{"compound": "B2 AuZn", "space_group": "Pm-3m, #221", "method": "LAK", "remark": "not checked against measurements; the lattice has imaginary phonons at 295 K in one or more functionals", "ballistic conductance per area (across the (001) plane) [×10¹⁵ S/m²]": 0.909, "ballistic conductance per area (across the (110) plane) [×10¹⁵ S/m²]": 0.890, "ballistic conductance per area (across the (111) plane) [×10¹⁵ S/m²]": 0.927, "ballistic conductance per area (mean over all planes) [×10¹⁵ S/m²]": 0.903}
{"compound": "Hf3AlN", "space_group": "Cmcm, #63", "system": "r²SCAN geometry, a < c < b setting", "method": "r²SCAN", "ballistic conductance per area (across the (001) plane) [×10¹⁵ S/m²]": 0.419, "ballistic conductance per area (across the (100) plane) [×10¹⁵ S/m²]": 0.726, "ballistic conductance per area (across the (010) plane) [×10¹⁵ S/m²]": 0.222, "ballistic conductance per area (across the (110) plane) [×10¹⁵ S/m²]": 0.700, "ballistic conductance per area (across the (101) plane) [×10¹⁵ S/m²]": 0.694, "ballistic conductance per area (across the (011) plane) [×10¹⁵ S/m²]": 0.364}